{"compound": "*CHCH(O)CHC + *O → *CCHCH(C)O + *OH on Ru(0001)", "method": "r²SCAN+rVV10//rev-vdW-DF2", "remark": "the same calculation in rev-vdW-DF2 missed its lab check", "activation energy relative to the separately adsorbed reactants [eV]": 1.72}
{"compound": "*CHCCH + *O → *CHCC + *OH on Mo(321)", "method": "optB88-vdW//rev-vdW-DF2", "remark": "the same calculation in rev-vdW-DF2 missed its lab check", "activation energy relative to the separately adsorbed reactants [eV]": 1.43}